Calculated properties

slab model of the tetragonal Hf0.5Zr0.5O2 (110) surface (P42/nmc, free-standing, 2 cation layers), Miller indices refer to a 3.6 × 3.6 × 5.2 Å cell, alternating Hf and Zr planes, clean surfaces, symmetry-constrained by r2SCAN+rVV10 (remark: not checked against measurements; keeps its phase only while its symmetry is held) -> mean d(M–O_2c) at the surface 2.09 Å, average q_Bader of surface O bound to 2 cations -1.26 e
unsupported (101) nanosheet comprising 8 cationic layers of orthorhombic Pca21-HfO2, polar axis along c, 1 O replaced by NH on each surface per 36 Å² cell by r2SCAN+rVV10 (remark: not checked against measurements; it may have no barrier to the lower form; only metastable) -> mean bond length of oxygen with 2 cation neighbours on the negatively polarised face 1.97 Å, avg. O Bader charge (bound to 2 cations, negative polar face) -1.25 e, mean bond length of oxygen with 3 cation neighbours on the negatively polarised face 2.12 Å, avg. O Bader charge (bound to 3 cations, negative polar face) -1.32 e, average bond length of OH coordinated to 2 cations on the negatively polarized surface 2.22 Å, average Bader charge of OH coordinated to 2 cations on the negatively polarized surface -0.70 e
vacuum-separated ZrO2 (211) slab containing 5 cation planes and constructed from the antipolar orthorhombic structure (space group Pbca), Miller indices referred to a 10.1 × 5.3 × 5.1 Å cell, under -1.5% biaxial strain, clean surfaces by r2SCAN+rVV10 (remark: not checked against measurements) -> mean d(M–O_2c) at the surface 1.99 Å, average q_Bader of surface O bound to 2 cations -1.26 e, mean d(M–O_3c) at the surface 2.15 Å, average q_Bader of surface O bound to 3 cations -1.34 e, mean d(M–O_4c) at the surface 2.18 Å, average q_Bader of surface O bound to 4 cations -1.35 e